{"formula": "sphalerite-type cadmium telluride", "case": "sodium–indium defect pair (Na_Cd–In_Cd), charge 0, atom: Te with 1 In at 2.78 Å, 2 Cd at 2.85 Å and 1 Na at 2.98 Å, 2.8 Å from the defect", "xc": "PBEsol ΔSCF on r²SCAN geometries", "remark": "such values missed their lab check, which had only other elements", "core-level Te 3d binding-energy shift (relative to the perfect crystal) [eV]": -0.04}